DFT results

| compound | space group | system | theory | remark | result |
|---|---|---|---|---|---|
| monoclinic HfO2 | - | silicon–nitrogen defect pair (SiHf–NO), charge +2, spin 1/2, on the O site with 3 Hf at a mean 2.08 Å, about C1 symmetry, nucleus: O with 3 Hf at 2.04 to 2.12 Å, 2.61 Å from the atom with the most spin | DD-PBE0 on HSE06 geometries | - | isotropic ¹⁷O hyperfine coupling a -14.8 MHz; axial ¹⁷O hyperfine coupling b (A∥ = a + 2b) -3.72 MHz; quadrupole coupling eQVzz/h of ¹⁷O -0.84 MHz; net spin on the atom (in its Voronoi cell) 0.023 electrons |
| amorphous In-Ga-Zn-O (In:Ga:Zn = 3:1:2) | - | In atom (bonded to 5 O; 3.77 Å from the defect) at an O vacancy (charge 0; the missing O was bonded to 2 In and 1 Ga; nearest metals In at 1.7 Å, In at 2.3 Å, Ga at 2.4 Å, Ga at 3.1 Å and Zn at 3.5 Å) | LAK on r2SCAN geometries | such values missed their lab check, which had only other elements; a learned potential made the glass; it may ionize in a larger cell | quadrupole coupling C_Q of ¹¹⁵In -315 MHz |
| cubic CoSi2 | Fm-3m, cubic | CaF2-type, uniaxial tensile stress along [111] superimposed on a fixed hydrostatic pressure of 8 GPa, other stresses relaxed, stress and strain measured from the pressurized state | r²SCAN | - | distance between the Si-Si neighbours that the load stretches most (at 0% tensile strain) 2.624 Å; distance between the Si-Si neighbours that the load stretches most (at 1% tensile strain) 2.642 Å; distance between the Si-Si neighbours that the load stretches most (at 2.5% tensile strain) 2.669 Å; distance between the Si-Si neighbours that the load stretches most (at 5% tensile strain) 2.718 Å; distance between the Si-Si neighbours that the load stretches most (at 7.5% tensile strain) 2.776 Å; distance between the Si-Si neighbours that the load stretches most (at 8.8% tensile strain) 2.806 Å |
| O vacancy in amorphous In–Ga–O with a cation ratio In:Ga of 3:1 | - | 180-atom supercell, sample 7 | HSE06 | a learned potential made the glass; not checked against measurements; the RPA puts such levels lower in energy | transition level below conduction band (+2/0, between each charge's most stable site) -0.58 eV |
| amorphous Si2N2O with 1.7 NH2, 3.4 OH and 3.4 NH per nm² | - | reaction O-H* + HfCl4 → O-HfCl3* + HCl at a full inhibitor layer of (dimethylamino)trimethylsilane (bound by SiMe3(NMe2) + H* → SiC3H9* + C2H7N; 2.5 per nm²), less one molecule per cell,, 1.18 nm² cell, gas at 10 Pa | transition-state theory on ωB97M-V//r2SCAN+rVV10 | not checked against measurements; its edge-sharing tetrahedra may be unusually reactive; no saddle was found; one patch of a glass that a learned potential made; the products lie above the transition state; the slab has a lower form; with estimated vibrations | log10 of the reaction probability per collision (250 °C) -0.9 |
| a-InGaZnO4 model prepared by cooling at 270 K/ps | - | Ga atom (bonded to 4 O; 4.00 Å from the defect) at an O vacancy (charge 0; the missing O was bonded to 2 In and 2 Zn; nearest metals Zn at 1.5 Å, Zn at 1.9 Å, In at 1.9 Å, In at 2.4 Å and Ga at 3.5 Å) | r²SCAN | such values missed their lab check; a learned potential made the glass | quadrupole coupling C_Q of ⁷¹Ga -17.5 MHz; field-gradient asymmetry η 0.68 |
| beta-Ga2O3 | C2/m, monoclinic | antimony on the gallium site (SbGa), lowest-energy configuration for each charge state | r²SCAN | not checked against measurements | relaxation volume (charge +2, Fermi level at the valence band top) 5.4 Å³; relaxation volume (charge +2, Fermi level at the conduction band bottom) 19.9 Å³; slope of the formation energy with tensile biaxial strain in the (001) plane (charge +2, Fermi level at the valence band top) -71 meV/%; slope of the formation energy with tensile strain under uniaxial stress along [100] (charge +2, Fermi level at the valence band top) 7 meV/% |
| reaction Mo(C4H6)(CO)2(g) + e⁻ → Mo(C4H6)(CO)⁻(g) + CO⁺(g) + e⁻ | - | ligand: butadiene | r2SCAN-D4//ωB97X-D3(BJ) | not checked against measurements; a ground state's spin is unsure | thermochemical threshold energy at 0 K 15.06 eV |
| gas-phase reaction Zr(SiH3)Cl3 → ZrCl3 + SiH3 | - | - | CCSD(T)//PBE0-D3(BJ) | not checked against measurements | bond dissociation enthalpy at 298 K 229.0 kJ/mol |
| HfCl4 adsorption complex on clean Pd(111) | - | adsorbed as the whole molecule, 0.95 per square nanometre | vdW-DF2 | - | shortest bond from adsorbate Hf to surface Pd 2.95 Å |
| pseudomorphic V on Zn(0001) | - | 1 monolayer | r2SCAN+rVV10 | - | work function 4.87 eV; shortest distance from the first layer to substrate Zn 2.69 Å; Bader charge per atom of the first layer 0.17 e; magnitude of the top layer's Hirshfeld spin moment per atom 1.17 μB; top layer's d-band centre relative to the Fermi level 0.51 eV |
| additional O atom in a-Mo2C | - | mean over cells, at the highest saddle of the easiest endless path | r²SCAN | a learned potential made the glass | distance from O to the nearest host atom 1.97 Å; coordination number of O 4.7 |
| Pca2₁ Hf0.5Zr0.5O2 | - | film orientation (111), biaxial strain -1%, one Hf16Zr16O64 SQS, switching path: uniform, polar ↔ spacer layer swap | LDA | the same calculation in r2SCAN+rVV10 missed its lab check; real films switch at far lower fields | intrinsic coercive field from the path's steepest slope (forward) 14.1 MV/cm; intrinsic coercive field from the path's steepest slope (backward) 13.9 MV/cm |
| Si at the coincidence interface of Mo(110) with O-terminated α-quartz SiO2(0001) | - | most stable interstitial site, one solute atom per 1.19 nm², matched at 17:6 surface cells, rotated by 4.7°, SiO2 strained by -0.9% and -4.3% | r²SCAN | not checked against measurements; an idealized interface, with no sites tried inside the SiO2; the partner has distorted | segregation energy from a substitutional site in bulk Mo (negative if bound) -0.57 eV |
| W(110)/a-Al2O3/W(110) (+6.2 O/nm²) | - | added Cl atom (bonded to 2 W at 2.38 to 2.41 Å and 1 Al at 2.55 Å; 1.8 Å into the amorphous Al2O3 from the electrode's outer plane) at Cl on O's site (1.8 Å into the amorphous Al2O3 from the electrode's outer plane) in a stack | PBEsol ΔSCF on r2SCAN geometries | atoms' shifts narrowly missed their lab check; one small model of the interface; the stack has a lower, rebuilt form; includes a wider rearrangement of the stack; atoms move off their sites; the oxide's binding energies are probably too high | core-level Cl 2p3/2 binding energy (from the Fermi level, calibrated to one measured line) 199.70 eV |
| cubic Ir | Fm-3m, cubic | C_i–C_i defect pair, supercell, N_sites = 108 | RPBE on rescaled r2SCAN geometries | not checked against measurements; may not be converged with the k-mesh | binding energy (of the most stable configuration found, positive if they attract) -0.034 eV |
| polar orthorhombic (Pca21) ZrO2 with La on 3.12% of the cation sites, Al on 3.12% of the cation sites and compensating vacancies on 1.56% of the O sites | - | stress-free, one quasi-random Zr30LaAlO63 cell | r²SCAN | not checked against measurements | Hill bulk modulus 186 GPa; Hill shear modulus 99 GPa |
| a-In-Zn-O (cation ratio In:Zn = 1:1) | - | O atom (neighbours Zn at 1.93 Å (which has 4 O), Zn at 1.94 Å (4 O), Zn at 1.97 Å (4 O), Zn at 1.98 Å (5 O); 2.41 Å from the defect) at interstitial H (charge 0; as H on metal; nearest metals Zn at 1.8 Å, Zn at 1.8 Å, In at 3.6 Å, In at 3.6 Å and Zn at 3.6 Å) | r²SCAN | a learned potential made the glass; this form is never the stable one in HSE06 | net s spin on the atom (in its PAW sphere) 0.006 electrons; net p spin on the atom (in its PAW sphere) 0.131 electrons |
| gas-phase reaction Si(CH3)3(OC(CH3)(CHC(CH3)(O))) → Hacac + Si(CH2)(CH3)2 | - | Hacac: acetylacetone (enol) | PBE0-D3(BJ) | not checked against measurements | reaction enthalpy at 298 K 263.0 kJ/mol; reaction entropy at 298 K and 1 bar 172 J/(mol K) |
| sp²-bonded amorphous phase of BN | - | reaction B-N + HF → B-F + H-N of one molecule with one B-N bond, one scissile bond of 1.48 Å selected for a low-lying transition state, with 3 N around the target B and 3 B around the leaving N, whose other bonds are at 102° and 143° to it | r2SCAN+rVV10 | not checked against measurements; the glass is a bond-switching model | energy of the molecule beside the bond before it reacts (relative to the free gas and the empty glass) -0.59 eV |
| Te in place of Hf at the 180° domain wall on (010) in polar orthorhombic (Pca21) Hf0.5Zr0.5O2 | - | with the tetragonal pattern reversed and the polar layers in register, which is locally Pbca, cations ordered in planes that alternate along c, charge 0, defect at (0, 0, 0) of the non-polar parent's cell, one defect per 53 Å² of wall | LDA on r2SCAN+rVV10 geometries | not checked against measurements | binding energy to the wall (positive if they attract) 0.022 eV; size of its energy difference between the two domains 0.000 eV |
| amorphous In2O3 | - | O atom (bonded to 3 In; 2.80 Å from the defect) at interstitial H (charge +1; as a hydroxyl; nearest metals In at 2.6 Å, In at 2.8 Å, In at 2.9 Å, In at 3.2 Å and In at 3.3 Å) | r²SCAN | such values missed their lab check; a learned potential made the glass | quadrupole coupling C_Q of ¹⁷O 5.49 MHz; field-gradient asymmetry η 0.42 |
| gas-phase reaction HF + SiH(OSiH3)3 → H2 + SiF(OSiH3)3 | - | second reactant: a molecular model of a hydride; surface modeled: silica | ωB97M-V//ωB97X-D3(BJ) | not checked against measurements | activation enthalpy at 298 K (from separated reactants, singlet path) 108.9 kJ/mol |
| O in-diffusion saddle point for the Al termination of Al3Ta(110) | - | the most weakly bound atom of an adsorbed layer of 10.0 O atoms/nm² (7 per cell), with the others left on the surface, between its most stable site up to 2.15 Å deep and that 2.15 to 5 Å deep | rev-vdW-DF2 | - | height of O above the clean surface's top atoms -2.86 Å; distance from O to the nearest Al 1.79 Å; distance from O to the nearest Ta 2.07 Å; distance from O to the nearest other O of the layer 4.00 Å; Bader charge of O -1.69 e |
| β-Si3N4(0001) (NH2: 6.0 nm⁻², NH: 6.0 nm⁻²) | - | band of the C-H stretch of CH2 bonded to C and N (the higher in wavenumber of 2 such; 2 modes per cell) at the reacting site after the step N-H* + Hf(NEtMe)4 → N-Hf(NEtMe)3* + HNEtMe, 1.5 nm² supercell | rev-vdW-DF2 | the product may have lower forms | mean length of the stretching bonds 1.103 Å |
| H-decorated O vacancy near the interface of amorphous SiO2 on amorphous InGaZnO4 (interface model 2) | - | in the amorphous SiO2, 1.7 Å away from interface 1 | r²SCAN | one site in one model; the passivant doesn't stay bonded at the defect; this method missed its lab check | O-H bond length (charge state +3) 0.975 Å; harmonic O-H stretch wavenumber (charge state +3) 3580 cm-1; anharmonic O-H stretch wavenumber (charge state +3) 3385 cm-1; harmonic O-D stretch wavenumber (charge state +3) 2606 cm-1; anharmonic O-D stretch wavenumber (charge state +3) 2502 cm-1 |
| hexagonal NbSi2 | P6_222, hexagonal | randomly distributed Nb vacancies, 3.2 defects per 100 lattice sites, i.e. 10% of the Nb sublattice | PBEsol | - | shortest distance from Nb to the nearest Nb 3.17 Å; shortest distance from Nb to the nearest Si 2.56 Å; shortest distance from Si to the nearest Si 2.45 Å |
| wurtzite GaN alloyed with Ca and Hf at 16.7% and 16.7% of the cation sites, respectively | - | (0001) layer biaxially strained by 0%, one Ga32Ca8Hf8N48 quasirandom cell, no configurational averaging | LDA | the same calculation in r2SCAN+rVV10 missed its lab check | optical permittivity perpendicular to c 6.24; optical permittivity along c 6.38 |
| the aqueous cleavage of the Si-N bond of SiF3-NHSiH3 (a cluster model of silicon nitride) by NH2OH (by its O) | - | 3 further explicit waters, etchant at 1 mol/L, associative path | DLPNO-CCSD(T)/CBS//B3LYP-D4 plus ωB97M-V/SMD solvation | this method missed its lab check; no saddle was found, so a constrained structure stands in for it | Gibbs energy of the first transition state relative to the separated reactants (Si-O forms, 25 °C) 29.2 kJ/mol |
| clean W(110) surface | - | surface W atom (bonded to 10 W, and to 2 C and Ru of the adsorbate; 0.1 Å above the adsorbate-free surface's top heavy atom) beside intact adsorbed Ru(EtCp)2, adsorption density 0.88 nm⁻² | PBEsol ΔSCF on r2SCAN+rVV10 geometries | its lab check passed, but had no case like this; partly dissociated, with a bond stretched by over 18% | core-level W 4f7/2 binding energy (from the Fermi level, calibrated to one measured line) 31.41 eV; core-level W 4f7/2 binding-energy shift (relative to the substrate's own line) 0.02 eV |
| c-Si | - | fluorine–vacancy defect pair (F_i–V_Si), charge 0, spin 1/2, about Cs symmetry, nucleus: F with 1 Si at 1.64 Å, part of the defect, 2.88 Å from the atom with the most spin | HSE06 | in a test radical the isotropic part was over 25% off the all-electron value | isotropic ¹⁹F hyperfine coupling a 129 MHz; axial ¹⁹F hyperfine coupling b (A∥ = a + 2b) 18.0 MHz |
| Ag interstitial in a-Ti35Al15N50 | - | starting positions at the largest voids, after relaxation, mean over sites | PBEsol on r2SCAN geometries | not checked against measurements; a learned potential made the glass | solution energy (against bulk Ag) 1.49 eV |